DFT results

Os2B3C in Pmn2_1, no. 31, pressurized to 4 GPa | r2SCAN meta-GGA | calculated energy band gap: 0.00 eV